First-principles data

Compound; Space group; System; Theory; Remark; Result
orthorhombic SnHfSi2O8; Pmmm; -; DFT-PBE; -; hole mass (harmonic mean over directions) 2.216 m_e
orthorhombic Si2GeO6; C222; biaxially strained by +2% in the (010) plane; PBE+D3(BJ); doubtful; hole mass (harmonic mean over directions) 3.608 m_e
Mo2SeS3; -; ultrathin sheet, uniaxial strain ε_xx = -1.2%, x ∥ shortest lattice vector; DFT (LDA); -; hole mass (harmonic mean over directions) 0.623 m_e
trigonal HfZrS3Se; P3m1; uniaxial ε_[0001] = +2%, ε_⊥ = 0; PBE+D3(BJ); -; "hole mass (harmonic mean over directions) 0.292 m_e; energy relative to the unstrained cell 0.989 meV/atom; uniaxial stress, positive in tension 0.766 GPa"
Ba2HfPbO6; P4/mmm; -; DFT-PBEsol; doubtful: the gap is so narrow that the bands may be inverted; hole mass (harmonic mean over directions) 1.443 m_e
rhombohedral Na2CdSe2O6; R-3m; -; PBE+D3(BJ); -; hole mass (harmonic mean over directions) 4.402 m_e
trigonal AlBN2; P3m1; -1% axial strain in the [11-20] direction; DFT-PBEsol; -; "hole mass (harmonic mean over directions) 0.836 m_e; energy relative to the unstrained cell 1.047 meV/atom; uniaxial stress, positive in tension -3.612 GPa"
rhombohedral Sc2InGaO6; R3; -2% axial strain in the [0001] direction; DFT-PBE; -; hole mass (harmonic mean over directions) 1.496 m_e
Si3Ge3N8; C2; -; AM05; doubtful; hole mass (harmonic mean over directions) 1.371 m_e
orthorhombic Ta2O5 (ditantalum pentoxide); Cmmm; +0.8% axial strain in the [100] direction; DFT-PBEsol; -; hole mass (harmonic mean over directions) 2.162 m_e
monoclinic InGa2AlO6; Cm; -; DFT (LDA); -; hole mass (harmonic mean over directions) 5.302 m_e
rhombohedral Sn4S7Se; R3m; -2% axial strain in the [0001] direction; DFT-PBE; doubtful; hole mass (harmonic mean over directions) 0.811 m_e
orthorhombic MoO3 (molybdic anhydride); Pna21; under +0.75% shear between [001] and [010]; DFT (LDA); doubtful; hole mass (harmonic mean over directions) 3.415 m_e
monoclinic LaScHf2O7; C2; +0.8% axial strain in the [010] direction; DFT-PBEsol; -; "hole mass (harmonic mean over directions) 1.536 m_e; energy relative to the unstrained cell -0.022 meV/atom; uniaxial stress, positive in tension 0.166 GPa"
CaAl2ZrO6; R32; -; DFT-PBE; -; hole mass (harmonic mean over directions) 0.982 m_e
tetragonal NaInTe2; I4/mcm; at p = 2 GPa; GLLB-SC; -; hole mass (harmonic mean over directions) 0.507 m_e
monoclinic Y2HfZrO7; Cm; -; PW91; -; hole mass (harmonic mean over directions) 1.750 m_e
monoclinic SnSiO4; C2; at p = 3 GPa; DFT (LDA); doubtful; hole mass (harmonic mean over directions) 5.477 m_e
Cd3MnTe4; Pmm2; +1.5% biaxial strain in the (001) plane; DFT (LDA); -; "hole mass (harmonic mean over directions) 0.248 m_e; largest spin moment on one atom 4.343 μB"
K2AgBi; Cmcm; -; GLLB-SC; doubtful; hole mass (harmonic mean over directions) 1.694 m_e
orthorhombic Zr2TiSiO8; Cmmm; uniaxial ε_[100] = -3%, ε_⊥ = 0; DFT-PBE; -; "hole mass (harmonic mean over directions) 1.962 m_e; energy relative to the unstrained cell 14.64 meV/atom; uniaxial stress, positive in tension -14.53 GPa"
tetragonal YH2F; P4/mmm; -; DFT-r2SCAN; doubtful; hole mass (harmonic mean over directions) 0.732 m_e
trigonal Ba3Ga3Si2NbO14; P321; -; DFT-PBEsol; -; hole mass (harmonic mean over directions) 3.074 m_e
monoclinic AsPN2Br4; Cm; -; PBE+D3(BJ); -; hole mass (harmonic mean over directions) 1.885 m_e